* (101)-oriented alpha-cristobalite SiO₂ with 4.9 Q3 Si-OH surface sites per nm², band of the O-H stretch of weakly hydrogen-bonded OH bonded to Si (the lower in wavenumber of 2 such; one mode per cell) at the reacting site before the step Ga-O-H* + HfCl4 → Ga-O-HfCl3* + HCl (earlier: GaMe3 binds at O-H and loses Me as CH4, then H2O replaces the grafted group's Me with OH, releasing CH4 (twice)), lateral cell size 1.6 nm²: r2SCAN+rVV10 (remark: such values missed their lab check in r2SCAN+rVV10; rough for a hydrogen-bonded group) fundamental frequency in the Morse oscillator model 3530 1/cm